Computed values

MACE-MPA-0 (machine-learned potential) run on Sr2HfSnO6 [I4/m] (remark: without LO-TO splitting) finished: ω_max(Γ) = 744 1/cm